Computed values

Formula; Space group; Functional; Result
CePaN₂Se; I4mm; DFT (r2SCAN); "mean Bader charge (Ce) 1.87 e; mean Bader charge (Pa) 2.45 e; mean Bader charge (N) -1.53 e; mean Bader charge (Se) -1.25 e"
La3ScSn2; Immm; DFT (r2SCAN); "permittivity at 633 nm (ε1) 0.16; permittivity at 633 nm (ε2) 16"
RbNaOsO₄; I4̄; hybrid DFT (HSE06); "computed least direct gap 2.75 eV; computed band gap with spin-orbit coupling 2.57 eV; computed least direct gap with spin-orbit coupling 2.74 eV"
Au₃Ge₂Sb₂; C2/m; DFT (r2SCAN); "interband ε2 (3 eV) 13; interband ε2 (5 eV) 6.1"
Cu₄Au₅Ga₂; C2/m; DFT (r2SCAN); "unscreened plasma energy of free electrons 6.44 eV; least unscreened plasma energy over polarisations 6.19 eV; plasmonic quality −ε1/ε2 at 633 nm 1.3; sunlight absorbed by an opaque piece 24 %; daylight through a 10 nm film 32 %; width of hyperbolic range 0.00 eV"
Zr₂ON₂; C2; hybrid DFT (HSE06); computed band gap 3.13 eV
CrV(PO₄)₂F₂; P1̄; r2SCAN+U; "electron mass (at 6° from a) 3.3 m_e; electron mass (at 25° from the normal to the ac plane) 6.4 m_e; electron mass (at 10° from [01−1]) 11 m_e"
LaZrRh2; P4/mmm; DFT (r2SCAN); "interband ε2 (3 eV) 13; interband ε2 (5 eV) 11"
NbVNi; Imma; DFT (r2SCAN); "mean Bader basin volume (Nb) 15.7 Å³; mean Bader basin volume (V) 11.7 Å³; mean Bader basin volume (Ni) 14.3 Å³"
La₁₂Co₅Sn; Immm; DFT (r2SCAN); formation energy -0.14 eV per atom
BaMgVF₇; P2₁/c; r2SCAN+U; "elastic constant (C44) 35.3 GPa; elastic constant (C55) 34.0 GPa; elastic constant (C66) 40.2 GPa; elastic constant (C15) 6.3 GPa; elastic constant (C25) -6.9 GPa; elastic constant (C35) 7.4 GPa"
Tl₃Ce₂YSe₆; C2/m; r2SCAN+rVV10; magnetic moment 0.17 μB per atom